Simulation summary

GaAl2InSc4N8 [P2/m], silicon replacing aluminum (Si_{Al}), on 1 of 4 sublattice sites
functional: PET-OMAD-S (machine-learned potential)
energy of substitution: 0.90 eV

AgLiF2 [I-42d], lead replacing lithium (Pb_{Li}), on 1 of 8 sublattice sites
functional: MACE-MPA-0 (machine-learned potential)
remark: doubtful: it relaxed to a cell whose proportions differ from the given one's by over 8%
energy of substitution: 2.21 eV

SiC [I-4m2], phosphorus replacing carbon (P_{C}), +1% biaxial strain in the (001) plane, 1/16 doping
functional: PW91
remark: doubtful: it includes the strain energy of another functional's geometry
energy of substitution: 1.97 eV

Al10MoW [P312], lead replacing aluminum (Pb_{Al}) (site 3 of 5), on 1 of 30 sublattice sites
functional: MACE-MPA-0 (machine-learned potential)
energy of substitution: 2.08 eV

AlIn2N3 [P3m1], mercury replacing aluminum (Hg_{Al}), on 1 of 4 sublattice sites
functional: r2SCAN
energy of substitution: 5.74 eV

WNbS2Te2 [P-6m2], rhenium replacing tungsten (Re_{W}), on 1 of 4 sublattice sites
functional: LDA
remark: doubtful: it includes the strain energy of another functional's geometry
energy of substitution: 1.69 eV

β-cristobalite SiO2 [I-42d], fluorine replacing oxygen (F_{O}), on 1 of 16 sublattice sites
functional: PBEsol+D3(BJ)
remark: doubtful: it includes the strain energy of another functional's geometry
energy of substitution: 3.81 eV

MoTiS4 [P-6m2], phosphorus replacing sulfur (P_{S}) (next to 3 Mo), on 1 of 16 sublattice sites
functional: PET-MAD-S 1.6 (machine-learned potential)
remark: doubtful: it includes the strain energy of another functional's geometry
energy of substitution: 1.49 eV